According to optB88-vdW//rev-vdW-DF2, the reaction cyclo[C(CH2CH3)CH(O)CHCHCH]* + O* → cyclo[C(CHCH3)CH(O)CHCHCH]* + OH* on Rh(100) (remark: the same calculation in rev-vdW-DF2 missed its lab check) has an activation barrier from reactants adsorbed at infinite separation of 0.93 eV.